Calculated properties

Crystal  Space group  Functional  Result  observed
manganese(II) fluorosulfate  P-3, #147  r²SCAN+U+rVV10 shifted to the HSE06 gap  n∞ 1.54; high-frequency dielectric constant 2.36; refractive index at a wavelength of 589 nm 1.55; long-wavelength birefringence 0.060; birefringence at 589 nm 0.063; Abbe's number 77  -
Br8Co2In  C2/m, #12  r²SCAN+U+rVV10 shifted to the HSE06 gap  n∞ 3.26; high-frequency dielectric constant 10.6; refractive index at a wavelength of 589 nm 1.79; long-wavelength birefringence 1.959; birefringence at 589 nm 0.687; energy at which direct absorption first reaches 1 per micrometre 0.57 eV  -
Cs2KCeCl6  Fm-3m  r²SCAN+U shifted to the HSE06 gap  n∞ 1.54; high-frequency dielectric constant 2.36; refractive index at a wavelength of 589 nm 1.55; Abbe's number 61; energy at which direct absorption first reaches 1 per micrometre 6.04 eV; calculated absorption onset relative to the band gap 1.30 eV  -
BaBi2S4  Cmcm, #63  r²SCAN shifted to the HSE06 gap with spin–orbit coupling  n∞ 3.40; high-frequency dielectric constant 11.6; refractive index at a wavelength of 589 nm 4.05; long-wavelength birefringence 0.279; birefringence at 589 nm 0.293; energy at which direct absorption first reaches 1 per micrometre 0.94 eV  -
Cu2O4TbY  P-3m1, #164  r²SCAN shifted to the HSE06 gap  n∞ 2.06; high-frequency dielectric constant 4.24; refractive index at a wavelength of 589 nm 2.14; long-wavelength birefringence 0.143; birefringence at 589 nm 0.184; Abbe's number 16  -
C20H16Cl4  P-1, #2  r²SCAN+rVV10 shifted to the HSE06 gap  n∞ 1.83; high-frequency dielectric constant 3.34; refractive index at a wavelength of 589 nm 1.87; long-wavelength birefringence 0.248; birefringence at 589 nm 0.279; Abbe's number 25  -
silver nitrate  P2_12_12, #18  r²SCAN shifted to the HSE06 gap  n∞ 1.85; high-frequency dielectric constant 3.43; refractive index at a wavelength of 589 nm 1.92; long-wavelength birefringence 0.239; birefringence at 589 nm 0.273; Abbe's number 17  AgNO3 (Pbca): refractive index 1.729 (at 589 nm)
CLi3NiO7P  P2_1/m, #11  r²SCAN+U shifted to the HSE06 gap  n∞ 1.64; high-frequency dielectric constant 2.68; refractive index at a wavelength of 589 nm 1.65; long-wavelength birefringence 0.092; birefringence at 589 nm 0.097; Abbe's number 62  -
Na2Al2SnO6  P-31m  r²SCAN shifted to the HSE06 gap  n∞ 1.68; high-frequency dielectric constant 2.82; refractive index at a wavelength of 589 nm 1.70; long-wavelength birefringence 0.061; birefringence at 589 nm 0.065; Abbe's number 54  -
K2GeTeS2  C2/m  r²SCAN+rVV10 shifted to the HSE06 gap  n∞ 2.13; high-frequency dielectric constant 4.52; refractive index at a wavelength of 589 nm 2.26; long-wavelength birefringence 0.321; birefringence at 589 nm 0.440; energy at which direct absorption first reaches 1 per micrometre 2.80 eV  -
LiS3Ta  C2/m, #12  r²SCAN shifted to the HSE06 gap  n∞ 3.03; high-frequency dielectric constant 9.19; refractive index at a wavelength of 589 nm 3.96; long-wavelength birefringence 0.458; birefringence at 589 nm 0.970; energy at which direct absorption first reaches 1 per micrometre 1.88 eV  -
As2InKMg  C2/m, #12  r²SCAN+rVV10 shifted to the HSE06 gap  n∞ 2.79; high-frequency dielectric constant 7.80; refractive index at a wavelength of 589 nm 3.16; long-wavelength birefringence 0.287; birefringence at 589 nm 0.409; energy at which direct absorption first reaches 1 per micrometre 1.36 eV  -
C8H10O4  P-1, #2  r²SCAN+rVV10 shifted to the HSE06 gap  n∞ 1.63; high-frequency dielectric constant 2.65; refractive index at a wavelength of 589 nm 1.65; long-wavelength birefringence 0.180; birefringence at 589 nm 0.196; Abbe's number 50  -
Cl8KMg2Rb3  P-3m1, #164  r²SCAN+rVV10 shifted to the HSE06 gap  n∞ 1.55; high-frequency dielectric constant 2.40; refractive index at a wavelength of 589 nm 1.57; long-wavelength birefringence 0.022; birefringence at 589 nm 0.023; Abbe's number 50  -
Rb2K3CuAs2  P63/mmc  r²SCAN+rVV10 shifted to the HSE06 gap  n∞ 2.43; high-frequency dielectric constant 5.88; refractive index at a wavelength of 589 nm 3.19; long-wavelength birefringence 0.463; birefringence at 589 nm 1.307; energy at which direct absorption first reaches 1 per micrometre 1.55 eV  -
Cl5CsCuSc  C2/c, #15  r²SCAN+rVV10 shifted to the HSE06 gap  n∞ 1.84; high-frequency dielectric constant 3.38; refractive index at a wavelength of 589 nm 1.91; long-wavelength birefringence 0.088; birefringence at 589 nm 0.121; Abbe's number 13  -